DFT results

With RPBE on rescaled r²SCAN geometries, we obtain for a free-standing 0.97 nm diameter [0001] nanowire of Pt2Al3 (space group P-3m1) (24 atoms per repeat, as Al14Pt10) (remark: this method missed its lab check on elements' work functions) a workfunction ϕ of 4.48 eV.

With r2SCAN, we obtain for a self-supporting film (orientation (112), thickness 1.83 nm) of tetragonal titanium trialuminide (space group #139) (D022 structure, 8 atomic layers) (remark: this method missed its lab check on elements' work functions; magnetic here, unlike the bulk, perhaps spuriously) a workfunction ϕ of 4.17 eV.

Calculations on H adlayer on the Al-terminated Ni2Al3(10-11) surface (1.21 nm² cell) with rev-vdW-DF2 (remark: the surface itself rearranges) yield a work function of the adsorbate-covered surface at 14.9 per nm² of 4.98 eV, an average Bader charge per adsorbate at a coverage of 14.9 nm⁻² of -0.77 e, a work function of the adsorbate-covered surface at 16.5 per nm² of 4.70 eV, an average Bader charge per adsorbate at a coverage of 16.5 nm⁻² of -0.77 e, a work function of the adsorbate-covered surface at 20.7 per nm² of 4.85 eV and an average Bader charge per adsorbate at a coverage of 20.7 nm⁻² of -0.73 e.

With rev-vdW-DF2, we obtain for a layer of adsorbed NH2 on Al-terminated D0₂₃-ZrAl3(110) (1.47 nm² cell) (remark: the surface itself rearranges; may be far too high, as forms that rebuild the surface were set aside) a work function of the adsorbate-covered surface at 12.2 per nm² of 2.12 eV, an average Bader charge per adsorbate at a coverage of 12.2 nm⁻² of -0.90 e, a work function of the adsorbate-covered surface at 14.3 per nm² of 2.38 eV, an average Bader charge per adsorbate at a coverage of 14.3 nm⁻² of -0.87 e, a work function of the adsorbate-covered surface at 16.3 per nm² of 2.32 eV and an average Bader charge per adsorbate at a coverage of 16.3 nm⁻² of -0.85 e.

Calculations on a self-supporting film (orientation (010), thickness 4.71 nm) of orthorhombic zirconium disilicide (space group #63) (31 atomic layers, both faces Si-terminated and cut 2.14 Å above the next Zr layer) with r2SCAN (remark: this method missed its lab check on elements' work functions) yield a workfunction ϕ of 5.37 eV.

Calculations on Br adsorbed on clean Rh(100), coverage 0.9 nm⁻² (1.15 nm² cell) with rev-vdW-DF2//r²SCAN+rVV10 (remark: r2SCAN+rVV10 missed its lab check on level shifts) yield a vacuum level relative to the Fermi level of 5.22 eV and a ΔΦ relative to the unmodified surface of -0.16 eV.

Calculations on initially bare W(110), after adsorbing 4.7 I per nm² (0.85 nm² cell) with r²SCAN+rVV10 (remark: this method missed its lab check on level shifts) yield a vacuum level relative to the Fermi level of 4.04 eV and a ΔΦ relative to the unmodified surface of -0.89 eV.

Calculations on an isolated [0001] nanowire with a diameter of 0.46 nm, made of hexagonal rhenium (space group #194) (5 atoms per repeat) with r2SCAN (remark: this method missed its lab check on elements' work functions; the relaxation wasn't fully converged; magnetic here, unlike the bulk, perhaps spuriously; counted from a Fermi level inside its gap) yield a workfunction ϕ of 4.16 eV.

Calculations on F adsorbed on clean Ag(111), coverage 13.9 nm⁻² (0.86 nm² cell) with RPBE//r²SCAN+rVV10 (remark: a rebuilt layer, which a real surface needn't reach; r2SCAN+rVV10 missed its lab check on level shifts) yield a vacuum level relative to the Fermi level of 5.33 eV and a ΔΦ relative to the unmodified surface of 1.06 eV.

With PBEsol on rescaled r²SCAN geometries, we obtain for an isolated [110] nanowire with a diameter of 1.16 nm, made of cubic gold dialuminide (space group #225) (25 atoms per repeat, as Al16Au9) (remark: this method missed its lab check on elements' work functions) a workfunction ϕ of 4.31 eV.

With RPBE on rescaled r²SCAN geometries, we obtain for a self-supporting film (orientation (111), thickness 1.24 nm) of orthorhombic titanium disilicide (space group #70) (with a the shortest axis and c the longest, 20 atomic layers, both faces Si-terminated and cut 0.28 Å above the next Si layer, with 4.4 N atoms/nm² adsorbed in an ordered layer on the top face) (remark: this method missed its lab check on elements' work functions) a work function Φ averaged over both faces of 4.75 eV.

With rev-vdW-DF2, we obtain for O adlayer on the Al-terminated NiAl(100) surface (1.0 nm² cell) a work function of the adsorbate-covered surface at 1.0 per nm² of 4.42 eV and an average Bader charge per adsorbate at a coverage of 1.0 nm⁻² of -1.65 e.

Calculations on S adsorbed on clean Au(100), coverage 3.0 nm⁻² (1.34 nm² cell) with r²SCAN+rVV10 (remark: this method missed its lab check on level shifts) yield a vacuum level relative to the Fermi level of 5.31 eV and a ΔΦ relative to the unmodified surface of 0.19 eV.